Calculated properties

La2Cl3I3 (space group Amm2)
functional: LDA (VWN)
remark: doubtful
direction-averaged hole mass m_h (harmonic mean): 0.803 mₑ

InGaS2 (indium gallium sulfide), nanosheet, under an in-plane biaxial strain of +0.5%
functional: RPBE
E_strain: 0.346 meV atom⁻¹
mean in-plane 2D stress (positive = tensile): 0.341 N/m